crystal; symmetry; functional; lowest zone-center optical phonon frequency (negative if imaginary) [cm^-1]
Hg1 K1 Se1; C2/m; MACE-MPA-0 (machine-learned potential); 35.01
Co2Ir2CuRu2; Pm; SevenNet-l3i5 (machine-learned potential); 25.76
Cr6N; P-31m; SevenNet-l3i5 (machine-learned potential); -172.4
Co1 Mo3 Ni2 Pt2; Pmmm; PET-OMat-S (machine-learned potential); 77.62